According to a mean-field microkinetic model on rev-vdW-DF2 (worse than guessing on published processes), thermal ALD of Rh on Rh(111) from Rh(C2H4)2Cp, then O2, then NH3 (doses: 10 Pa for 2 s then 100 Pa for 10 s then 100 Pa for 10 s, with 5 s purges) (remark: this model missed its lab check; the model has no sink for the precursor's carbon, so any that stays limits growth; self-limited growth) has a net Rh deposition per ALD cycle at 200 °C of 2.4 atoms/nm², a net Rh deposition per ALD cycle at 300 °C of 2.8 atoms/nm² and a net Rh deposition per ALD cycle at 400 °C of 2.3 atoms/nm².
At the a mean-field microkinetic model on optB88-vdW//rev-vdW-DF2 (worse than guessing on published processes) level, thermal ALD of RhSi on Si-terminated MnP-type RhSi(011) (axes b < a < c) from RhCp(CO)2, then SiH3N(CH3)2 (doses: 10 Pa for 2 s then 100 Pa for 10 s, with 5 s purges) (remark: this model missed its lab check; the model has no sink for the precursor's carbon, so any that stays limits growth; self-limited growth) shows a net Rh deposition per ALD cycle at 400 °C of 7.9 atoms/nm² and a net Si deposition per ALD cycle at 400 °C of 10 atoms/nm².